Simulation summary

1. La2YIr [Pnma]: r²SCAN volume 30 Å3/atom
2. Ba4GeP4 [P-43n]: HSE calculated smallest direct gap 1.70 eV, calculated band gap including spin-orbit coupling 1.67 eV
3. indium(III) arsenate [Pnma], spin polarization neglected: r2SCAN+rVV10 volume 13 Å3/atom
4. Zr3Si2C2 [P6_3/mmc]: r²SCAN volume 16 Å3/atom
5. GaNb4Se8 [F-43m]: HSE calculated smallest direct gap 1.21 eV
6. CuMg2N2 [I4/mmm], (110) surface: r2SCAN+rVV10 E_vac − E_F 4.6 eV
7. Na2MgHfTe4 [P2/m]: r2SCAN+rVV10 elastic shear modulus 22 GPa, tensile modulus 56 GPa
8. PdZn15Sn16As8P24 [P1]: r2SCANh (remark: the magnetic order is undecided) site magnetic moment (max.) 0.52 μ_B, spontaneous magnetization 0.02 T
9. Ti10C9Sb2 [P-3m1]: r²SCAN volume 12 Å3/atom
10. Mo2B9P13 [R3m], (0001) surface: r²SCAN (remark: may be polar) specific surface energy 1.8 J/m2
11. Co2PtN [Cmcm]: r²SCAN site magnetic moment (max.) 1.38 μ_B, spontaneous magnetization 0.00 T, absolute value of the spin polarization at E_F 0.00 %, E(lowest non-FM order) − E(FM) -63 meV per magnetic atom
12. Ra2AuI3 [P21/m], (100) surface: r2SCAN+rVV10 ionization energy 5.2 eV
13. CsW3S7 [C2]: G0W0@r2SCAN (with r2SCAN's spin-orbit coupling added) calculated lowest direct energy gap at the G0W0 level including spin–orbit interaction 2.12 eV, lowest direct bandgap relative to the fundamental bandgap (one-shot GW with spin-orbit interaction) 0.05 eV
14. almandine garnet Fe3Al2Si3O12: HSE calculated smallest direct gap 3.89 eV
15. ReIn7Ga24P32 [P-43m]: r2SCANh formation energy per atom -0.5 eV atom⁻¹
16. Ca2HfTiO6 [P21/c], neutral O vacancy, O-rich: r2SCAN+U E_f 6.2 eV